Computed values

- MnZn [P4/mmm]: vdW-DF-cx (remark: doubtful) net spin moment 1.41 Bohr magnetons per atom
- monoclinic Fe₇Co₂Al₃ [Cm]: DFT-r2SCAN (remark: doubtful: it includes the strain energy of another functional's geometry) relative energy vs. the Immm ordering with 67% heteroatomic pairs -33.73 meV per atom
- Ti3CoPt2Si3 [P3m1], -1% biaxial strain in the (0001) plane: revTPSS D(E) averaged from about 0.2 eV below to about 0.2 eV above EF 0.535 states/eV per atom
- cubic Sr₂FeZnO₆ [Fm-3m]: WC calculated E_gap 0.00 eV